Simulation summary

## orthorhombic Sn<sub>2</sub>Cu<sub>2</sub>AuPd (Imma)
PET-OMat-S (machine-learned potential) results
polycrystalline transverse sound velocity: 1.300 km s⁻¹
Debye characteristic temperature from elastic data: 167.3 K

## triclinic VCsAsPS<sub>7</sub> (P1)
PET-OMat-S (machine-learned potential) results
polycrystalline transverse sound velocity: 1.551 km s⁻¹
Debye characteristic temperature from elastic data: 167.9 K

## tetragonal PdCo<sub>5</sub> (P4/mmm)
GGA-PBEsol results
polycrystalline transverse sound velocity: 3.194 km s⁻¹
Debye characteristic temperature from elastic data: 475.9 K

## tetragonal ordered Sn<sub>0.5</sub>Si<sub>0.5</sub>O<sub>2</sub> (I4<sub>1</sub>md)
GGA-PBEsol results
polycrystalline transverse sound velocity: 4.054 km s⁻¹
Debye characteristic temperature from elastic data: 625.5 K

## Pd2AuCu4 (Cmcm)
SevenNet-0 (machine-learned potential) results
remark: doubtful: it relaxed to a cell whose proportions differ from the given one's by over 8%
polycrystalline transverse sound velocity: 1.775 km s⁻¹
Debye characteristic temperature from elastic data: 248.7 K

## monoclinic In<sub>4</sub>BiLa<sub>3</sub>O<sub>12</sub> (Pm)
MACE-MPA-0 (machine-learned potential) results
polycrystalline transverse sound velocity: 2.716 km s⁻¹
Debye characteristic temperature from elastic data: 372.7 K

## PdNi5Te6Se2 (R3m)
MACE-MPA-0 (machine-learned potential) results
polycrystalline transverse sound velocity: 1.767 km s⁻¹
Debye characteristic temperature from elastic data: 213.1 K

## orthorhombic Na<sub>2</sub>LiBa<sub>3</sub>SbBi<sub>2</sub> (Amm2)
MACE-MPA-0 (machine-learned potential) results
polycrystalline transverse sound velocity: 1.652 km s⁻¹
Debye characteristic temperature from elastic data: 165.3 K

## monoclinic AlGaTe<sub>3</sub> (Cc)
GGA-PBEsol results
polycrystalline transverse sound velocity: 1.827 km s⁻¹
Debye characteristic temperature from elastic data: 192.7 K

## monoclinic Na<sub>2</sub>Ge<sub>2</sub>BiSbTe<sub>6</sub> (Cm)
PET-MAD-S 1.6 (machine-learned potential) results
polycrystalline transverse sound velocity: 1.839 km s⁻¹
Debye characteristic temperature from elastic data: 194.2 K

## rhombohedral K<sub>3</sub>Cs<sub>3</sub>Te<sub>2</sub>SSe<sub>3</sub> (R3)
SevenNet-0 (machine-learned potential) results
polycrystalline transverse sound velocity: 1.051 km s⁻¹
Debye characteristic temperature from elastic data: 99.72 K

## PtPd4Ni4 (I4/mmm)
GGA-PBEsol results
polycrystalline transverse sound velocity: 2.567 km s⁻¹
Debye characteristic temperature from elastic data: 365.4 K

## orthorhombic AgCu<sub>3</sub>Cs<sub>4</sub>O<sub>4</sub> (Fmm2)
GGA-PBEsol results
polycrystalline transverse sound velocity: 1.341 km s⁻¹
Debye characteristic temperature from elastic data: 154.8 K

## orthorhombic Ag<sub>2</sub>ZnMgCs<sub>2</sub>S<sub>4</sub> (C222)
MACE-MPA-0+D3(BJ) (machine-learned potential) results
polycrystalline transverse sound velocity: 1.596 km s⁻¹
Debye characteristic temperature from elastic data: 177.8 K

## monoclinic Zn<sub>4</sub>Be<sub>2</sub>TeSe<sub>5</sub> (Cm)
r²SCAN results
polycrystalline transverse sound velocity: 2.555 km s⁻¹
Debye characteristic temperature from elastic data: 303.2 K

## monoclinic Pb<sub>3</sub>SnPd<sub>8</sub>Y<sub>2</sub>Mg<sub>2</sub> (Cm)
SevenNet-0 (machine-learned potential) results
polycrystalline transverse sound velocity: 1.082 km s⁻¹
Debye characteristic temperature from elastic data: 136.4 K

## Ba2Mn2CoNiP4 (C222)
MACE-MPA-0 (machine-learned potential) results
polycrystalline transverse sound velocity: 2.769 km s⁻¹
Debye characteristic temperature from elastic data: 346.6 K

## orthorhombic AlScBa<sub>3</sub>O<sub>6</sub> (Cmcm)
SevenNet-0 (machine-learned potential) results
polycrystalline transverse sound velocity: 2.845 km s⁻¹
Debye characteristic temperature from elastic data: 374.3 K

## hexagonal BiIrZr<sub>6</sub>Sb (P-6)
PET-OMat-S (machine-learned potential) results
polycrystalline transverse sound velocity: 2.295 km s⁻¹
Debye characteristic temperature from elastic data: 271.1 K

## monoclinic Ga<sub>6</sub>Nb<sub>4</sub>TiHf (C2/m)
MACE-MPA-0 (machine-learned potential) results
polycrystalline transverse sound velocity: 2.534 km s⁻¹
Debye characteristic temperature from elastic data: 331.1 K

## Mn3Fe6CoNi5 (Cm)
PET-OMat-S (machine-learned potential) results
polycrystalline transverse sound velocity: 3.263 km s⁻¹
Debye characteristic temperature from elastic data: 481.9 K

## tetragonal IrFe<sub>8</sub> (I4/mmm)
GGA-PBEsol results
polycrystalline transverse sound velocity: 3.111 km s⁻¹
Debye characteristic temperature from elastic data: 458.9 K

## tetragonal PbSn<sub>3</sub>Zn<sub>2</sub>Rh<sub>8</sub>Fe<sub>2</sub> (I4/mmm)
MACE-MPA-0 (machine-learned potential) results
polycrystalline transverse sound velocity: 1.964 km s⁻¹
Debye characteristic temperature from elastic data: 264.8 K

## CoAg2Cu3 (P-3m1)
r²SCAN results
polycrystalline transverse sound velocity: 2.143 km s⁻¹
Debye characteristic temperature from elastic data: 301.5 K